DFT results

At the HSE06 on r2SCAN geometries level, an In atom (neighbours O at 2.07, 2.09, 2.12, 2.27 and 2.28 Å; nearest metal Ga at 2.97 Å; 3.85 Å from the defect) at an O vacancy holding one H (charge 0; as H on metal; the missing O was bonded to 1 In and 2 Ga; nearest metals Ga at 1.7 Å, In at 2.2 Å, Ga at 2.9 Å, Ga at 3.2 Å and Ga at 3.6 Å) in a-InGaZnO (In:Ga:Zn = 1:4:1) (remark: not checked against measurements; a learned potential made the glass; it may ionize in a larger cell; this method's Ga and In couplings were 30 to 70% too small in two measured radicals; the isotropic part lacks core polarization; this form is never the stable one in HSE06) shows an isotropic ¹¹⁵In hyperfine coupling of 75.0 MHz, a principal ¹¹⁵In hyperfine value (smallest in size) of 75.0 MHz, a principal ¹¹⁵In hyperfine value (middle in size) of 75.0 MHz and a principal ¹¹⁵In hyperfine value (largest in size) of 75.0 MHz.
At the LAK on r2SCAN geometries level, an In atom (neighbours O at 2.08, 2.08, 2.10, 2.18 and 2.26 Å; nearest metal Ga at 3.13 Å; 5.1 Å from the defect) at an O vacancy holding one H (charge 0; as H on metal; the missing O was bonded to 3 In and 1 Zn; nearest metals In at 1.9 Å, In at 2.4 Å, Zn at 2.5 Å, In at 2.6 Å and Zn at 3.6 Å) in a-InGaZnO (In:Ga:Zn = 4:2:3) (remark: not checked against measurements; a learned potential made the glass; it may ionize in a larger cell; the isotropic part lacks core polarization; this form is never the stable one in HSE06) shows an isotropic ¹¹⁵In hyperfine coupling of 119 MHz, a principal ¹¹⁵In hyperfine value (smallest in size) of 115 MHz, a principal ¹¹⁵In hyperfine value (middle in size) of 116 MHz and a principal ¹¹⁵In hyperfine value (largest in size) of 125 MHz.
At the r2SCAN level, an In atom (neighbours O at 2.08, 2.09, 2.12, 2.20 and 2.33 Å; nearest metal Zn at 2.94 Å; 7.58 Å from the defect) at an O vacancy holding one H (charge 0; as H on metal; the missing O was bonded to 2 In and 2 Zn; nearest metals Zn at 1.7 Å, Zn at 1.8 Å, Ga at 2.7 Å, In at 2.7 Å and Ga at 3.3 Å) in amorphous InGaZnO4 (cooled at 270 K/ps) (remark: not checked against measurements; a learned potential made the glass; it may ionize in a larger cell; this method's Ga and In couplings were 30 to 70% too small in two measured radicals; the isotropic part lacks core polarization; this form is never the stable one in HSE06) shows an isotropic ¹¹⁵In hyperfine coupling of 97.2 MHz, a principal ¹¹⁵In hyperfine value (smallest in size) of 96.1 MHz, a principal ¹¹⁵In hyperfine value (middle in size) of 96.3 MHz and a principal ¹¹⁵In hyperfine value (largest in size) of 99.1 MHz.
According to HSE06 on r2SCAN geometries, an In atom (neighbours O at 2.07, 2.15, 2.18, 2.22, 2.23 and 2.33 Å; nearest metal Zn at 2.99 Å; 4.77 Å from the defect) at an O vacancy holding one H (charge 0; as H on metal; the missing O was bonded to 2 In and 2 Zn; nearest metals In at 2.0 Å, Zn at 2.1 Å, In at 2.2 Å, Zn at 2.2 Å and Zn at 3.5 Å) in amorphous In-Ga-Zn oxide (In:Ga:Zn = 1:1:2) (remark: not checked against measurements; a learned potential made the glass; this method's Ga and In couplings were 30 to 70% too small in two measured radicals; the isotropic part lacks core polarization; this form is never the stable one in HSE06) has an isotropic ¹¹⁵In hyperfine coupling of 59.6 MHz, a principal ¹¹⁵In hyperfine value (smallest in size) of 59.0 MHz, a principal ¹¹⁵In hyperfine value (middle in size) of 59.3 MHz and a principal ¹¹⁵In hyperfine value (largest in size) of 60.6 MHz.
At the r2SCAN level, an In atom (neighbours O at 2.11, 2.19, 2.19, 2.26, 2.29 and 2.35 Å; nearest metal Ga at 3.12 Å; 4.2 Å from the defect) at an O vacancy with one H 3.7 Å away (charge 0; as H on metal; the missing O was bonded to 1 In and 2 Ga; the metals nearest to the vacant site are In at 1.7 Å, Ga at 1.8 Å, In at 2.7 Å, Ga at 2.8 Å and Ga at 3.2 Å) in a-InGaZnO (In:Ga:Zn = 1:2:1) (remark: not checked against measurements; a learned potential made the glass; it may ionize in a larger cell; this method's Ga and In couplings were 30 to 70% too small in two measured radicals; the isotropic part lacks core polarization; this form is never the stable one in HSE06) shows an isotropic ¹¹⁵In hyperfine coupling of 165 MHz, a principal ¹¹⁵In hyperfine value (smallest in size) of 162 MHz, a principal ¹¹⁵In hyperfine value (middle in size) of 162 MHz and a principal ¹¹⁵In hyperfine value (largest in size) of 170 MHz.
At the LAK on r2SCAN geometries level, an In atom (neighbours O at 2.13, 2.18, 2.18, 2.18, 2.19 and 2.29 Å; nearest metal In at 3.09 Å; 4.64 Å from the defect) at an O vacancy with one H 2.5 Å away (charge 0; as H on metal; the missing O was bonded to 3 In and 1 Zn; the metals nearest to the vacant site are In at 2.0 Å, In at 2.4 Å, In at 2.5 Å, In at 2.5 Å and Zn at 3.7 Å) in amorphous In-Zn oxide (In:Zn = 5:1) (remark: not checked against measurements; a learned potential made the glass; it may ionize in a larger cell; the isotropic part lacks core polarization; this form is never the stable one in HSE06) shows an isotropic ¹¹⁵In hyperfine coupling of 55.3 MHz, a principal ¹¹⁵In hyperfine value (smallest in size) of 53.8 MHz, a principal ¹¹⁵In hyperfine value (middle in size) of 54.5 MHz and a principal ¹¹⁵In hyperfine value (largest in size) of 57.5 MHz.
According to LAK on r2SCAN geometries, an In atom (neighbours O at 2.10, 2.13, 2.16, 2.21, 2.23 and 2.36 Å; nearest metal Ga at 3.03 Å; 4.51 Å from the defect) at an O vacancy with one H 3.0 Å away (charge 0; as H on metal; the missing O was bonded to 2 Ga and 1 Zn; the metals nearest to the vacant site are Zn at 2.1 Å, In at 2.1 Å, In at 2.5 Å, Ga at 3.2 Å and Ga at 3.6 Å) in a-InGaZnO (In:Ga:Zn = 2:3:1) (remark: not checked against measurements; a learned potential made the glass; the isotropic part lacks core polarization; this form is never the stable one in HSE06) has an isotropic ¹¹⁵In hyperfine coupling of 74.6 MHz, a principal ¹¹⁵In hyperfine value (smallest in size) of 72.9 MHz, a principal ¹¹⁵In hyperfine value (middle in size) of 73.5 MHz and a principal ¹¹⁵In hyperfine value (largest in size) of 77.5 MHz.
According to LAK on r2SCAN geometries, the metal with the most spin at an O vacancy holding one H (charge 0; with one electron trapped on metals) in a-In-Ga-O (cation ratio In:Ga = 3:1) (remark: not checked against measurements; a learned potential made the glass; the isotropic part lacks core polarization; such forms are almost never the stable ones; most sites may ionize in a larger cell) has an isotropic ¹¹⁵In hyperfine coupling (mean over 4 sites where that is In) of 4394 MHz, an isotropic ¹¹⁵In hyperfine coupling (lowest of 4 sites where that is In) of 2520 MHz, an isotropic ¹¹⁵In hyperfine coupling (highest of 4 sites where that is In) of 7021 MHz and a scatter (1σ) of the isotropic ¹¹⁵In hyperfine coupling (over 4 sites where that is In) of 1892 MHz.